DFT results

- amorphous In-Zn-O with In:Zn = 2:1, In atom (bonded to 6 O at 2.04 to 2.48 Å), defect-free, quenched sample 8: r²SCAN (remark: such values missed their lab check, which had only other elements; a learned potential made the glass) nuclear quadrupole interaction constant C_Q(¹¹⁵In) 143 MHz, η (EFG) 0.65
- amorphous In-Zn-O with In:Zn = 5:1, In atom (bonded to 6 O; 2.57 Å from the defect) at interstitial H (charge +1; as a hydroxyl; nearest metals In at 2.6 Å, In at 2.6 Å, In at 2.6 Å, In at 2.8 Å and In at 3.4 Å): HSE06 on r²SCAN geometries (remark: such values missed their lab check, which had only other elements; a learned potential made the glass) nuclear quadrupole interaction constant C_Q(¹¹⁵In) 109 MHz